First-principles data

When Sc5MnIr6 (space group Immm, no. 71) is calculated with r2SCAN, the average net Bader charge per Sc atom is 1.63 e, the average net Bader charge per Mn atom is 0.89 e and the average net Bader charge per Ir atom is -1.50 e.
We ran r2SCAN on B2 VRu and found that its electronic density of states at the Fermi level N(E_F) is 0.97 per eV per atom.
When Fr2CoF5 (space group Pmmm) is calculated with r2SCAN+U, the convex hull distance ΔE_hull is 0.0 meV atom⁻¹, the ρ is 5.46 g/cm^3 and the DFT+SOC formation energy is -2.627 eV/atom.
We ran r2SCAN+rVV10 on K2SnCl4F2 (space group C2/m, no. 12) and found that its principal component of the electric field gradient at the potassium site is 0.86 ×10²¹ V/m², its EFG asymmetry parameter η at the K site is 0.37, its absolute value of eQV_zz/h at the potassium nucleus is 1.25 MHz, its position of the highest-frequency peak in the potassium NQR spectrum is 0.638 MHz, its principal component of the electric field gradient at the tin site is -3.53 ×10²¹ V/m² and its EFG asymmetry parameter η at the Sn site is 0.16.
We ran r2SCAN on Ag2SnF8 (space group C2/m) and found that its ratio of bulk modulus to shear modulus is 3.34, its longitudinal speed of sound is 3.50 km s⁻¹, its transverse sound velocity is 1.62 km s⁻¹, its average sound speed v_avg is 1.82 km s⁻¹, its Debye temperature is 225 K and its glass limit of κ_lat is 0.64 W m⁻¹ K⁻¹.
We ran r2SCAN on NiRuCuSi (space group F-43m) and found that its dip position in the reflection spectrum is 430 nm and its reflectance at the dip minimum is 41 %.
When Ni6ZnGe (space group P-6m2, no. 187) is calculated with r2SCAN, the cell volume per atom is 11.0 Å3/atom.
We ran r2SCAN on BaAg2BSe4 (space group I-42m, no. 121) and found that its unscreened Drude plasma energy is 2.24 eV, its lowest plasmon energy is 14.01 eV, its total solar absorptance of an opaque surface is 75 %, its luminous transmittance T_lum for a 10 nm thin film is 88 %, its hyperbolic bandwidth is 0.00 eV and its average interband ε₂ between 800 and 2500 nm is 8.3.
We ran r2SCAN on Tl2(HF2)2F (space group P-1, no. 2) and found that its E(VB) − E(VB−1) is 0.00 eV.
When Co2(OH)3Br (space group C2/m, no. 12) is calculated with r2SCAN+U, the Co 3d PDOS per atom integrated over occupied states is 7.2, the centre of gravity of the occupied Co 3d states with respect to the top of the valence band is -2.86 eV, the O 2p PDOS per atom integrated over occupied states is 5.2, the centre of gravity of the occupied O 2p states with respect to the top of the valence band is -4.20 eV, the H 1s PDOS per atom integrated over occupied states is 0.3 and the centre of gravity of the occupied H 1s states with respect to the top of the valence band is -6.72 eV.
We ran r2SCAN on Ni3PtGa2 (space group Cmmm) and found that its resistivity × MFP, worst axis is 18.0 ×10⁻¹⁶ Ω m².
When BaTi3Bi4 (space group Fmmm, no. 69) is calculated with r2SCAN+rVV10, the density of states at the Fermi energy including spin-orbit interaction is 0.37 per eV per atom.
We ran r2SCAN+U on NiIn2TiO6 (space group R3) and found that its magnetic moment is 0.00 μB per atom.
We ran r2SCAN on Bi2Ti4O11 (space group C2/c, no. 15) and found that its Bi 6s PDOS per atom integrated over occupied states is 1.7, its centre of gravity of the occupied Bi 6s states with respect to the top of the valence band is -8.13 eV, its Bi 6p PDOS per atom integrated over occupied states is 1.3, its centre of gravity of the occupied Bi 6p states with respect to the top of the valence band is -3.38 eV, its Ti 3d PDOS per atom integrated over occupied states is 1.9 and its centre of gravity of the occupied Ti 3d states with respect to the top of the valence band is -3.42 eV.
We ran r2SCAN on SrLaAuO3 (space group Cmcm) and found that its hole effective mass along the c axis is 0.89 m₀, its hole effective mass along b is 5.7 m₀ and its hole mass along the a-axis is 9.9 m₀.
We ran r2SCAN on Sr3Ni3Si7 (space group Amm2, no. 38) and found that its C44 is 75.8 GPa, its C55 is 66.0 GPa and its C66 is 53.9 GPa.